r2SCAN+rVV10 predicts that ZnNi8 in #71 has a mass density of 9.29 g/cc, a formation energy ΔEcp relative to the most competing phases of 23 meV per atom, a cohesive energy per atom of 4.59 eV/atom and a density of states at the Fermi level of 0.94 per eV per atom.

DFT-r2SCAN predicts that MgLa2O2Se2 in #72 has an ε∞ (r2SCAN) of 5.05.

DFT-r2SCAN predicts that a Rh4Mn(121) slab in #87 has a work function φ of 4.88 eV.

DFT-PBEsol gives Hf4MgN5 in #87 a mean atomic volume of 11.2 A^3/atom.

DFT-r2SCAN predicts that CoAsS in Pca21 has a mass density of 6.41 g/cc, a formation energy ΔEcp relative to the most competing phases of 6 meV per atom and a cohesive energy per atom of 3.97 eV/atom. As measured, it has a density of 6.35 g/cm³ (cobaltite, 298 K, X-ray density).

DFT-r2SCAN gives a Ba3SiO(100) slab in #62 an E_surf of 0.47 J/m^2.

DFT-r2SCAN predicts that Fe3Er2Si5 in #128 has a mass density of 7.45 g/cc, a formation energy ΔEcp relative to the most competing phases of -7 meV per atom and a density of states at the Fermi level of 0.31 per eV per atom.

DFT-r2SCAN predicts that In5RuY in #123 has a mean atomic volume of 22.9 A^3/atom.

DFT-r2SCAN predicts that the (103) surface of ScIrAl5 in P4/mmm has an E_surf of 1.70 J/m^2.

DFT-r2SCAN predicts that a SnCdCu2Se3S(001) slab in #8 has an E_surf of 0.28 J/m^2.

DFT-r2SCAN gives an Ag5IrSc6(111) slab in #65 a work function φ of 3.26 eV.

DFT-r2SCAN predicts that GaPd11La28 in #8 (remark: the magnetic order is undecided) has a largest site-resolved magnetic moment of 0.16 μ_B, a magnetisation μ0M of 0.00 T and an absolute DOS spin polarization at EF of 1 %.

DFT-r2SCAN gives Ni3LaGe2 in #194 a G-modulus of 39 GPa and a Young's modulus E of 107 GPa.

r2SCAN+rVV10 predicts that Th2S3 in #62 has a K0 of 103 GPa.

DFT-r2SCAN predicts that Zr10Si3Sb3 in #189 has a net spin moment of 0.00 μ_B/atom.

r2SCAN+rVV10 predicts that Cu3SiSe4 in #121 has a mass density of 5.48 g/cc, a formation energy ΔEcp relative to the most competing phases of -15 meV per atom, a cohesive energy per atom of 3.85 eV/atom and a density of states at the Fermi level of 0.66 per eV per atom.